First-principles data

According to HSE06+SOC, conduction electrons in Li8PbO6 [R-3] has a Seebeck coefficient at 600 K (doping 1e+18 per cm³) of -540 μV/K, a Seebeck coefficient at 600 K (doping 1e+19 per cm³) of -344 μV/K, a Seebeck coefficient at 600 K (doping 1e+20 per cm³) of -161 μV/K and a Seebeck coefficient at 600 K (doping 1e+21 per cm³) of -46 μV/K.
At the r²SCAN and r²SCAN+rVV10 level, CaLa2Se4 [I-42d] (remark: signs depend on the cell's orientation) shows a Pockels coefficient (r41) of -0.80 pm/V and a Pockels coefficient (r63) of -0.77 pm/V.
According to r2SCAN, LuGa3 [Pm-3m] has a superconducting temperature at other mu star (0.10) of 3.6 K and a superconducting temperature at other mu star (0.16) of 1.6 K.
According to PBEsol+U, MnPS3 [R-3] has a strongest infrared line of 557 cm-1, a strongest infrared line's intensity of 951 km/mol, a total infrared intensity of 1561 km/mol and a highest polar longitudinal frequency of 588 cm-1.
At the r2SCAN level, Li2PdO2 [Immm] (at 600 kelvin) shows a lattice thermal conductivity of 9.3 W/(m K), an isotopically pure lattice thermal conductivity of 9.5 W/(m K), a lattice thermal conductivity in 100 nm grains of 6.8 W/(m K), a lattice thermal diffusivity of 2.5 mm²/s, an isochoric heat capacity of 3.72 MJ/(m³ K) and a heat capacity weighted anharmonic linewidth percent of frequency of 4.8.
At the r²SCAN+rVV10 level, Mg3ZnSe4 [P-43m] shows a specific heat at 300 K of 0.408 J/(g K).
At the r2SCAN level, SrPd3O6 [Cmmm] (at 600 kelvin) shows a lattice thermal conductivity of 16 W/(m K), an isotopically pure lattice thermal conductivity of 16 W/(m K), a lattice thermal conductivity in 100 nm grains of 9.3 W/(m K), a lattice thermal diffusivity of 4.9 mm²/s, an isochoric heat capacity of 3.17 MJ/(m³ K) and a heat capacity weighted anharmonic linewidth percent of frequency of 1.3.
At the r²SCAN and r²SCAN+rVV10 level, HfTiS6 [Pm] shows an electronic permittivity of 8.14, an ionic permittivity of 3.54, a refractive index of 2.85, a birefringence of 0.761, a reflectance below the gap of 0.231 and an electronic polarisability of 26.3 Å³ per formula unit.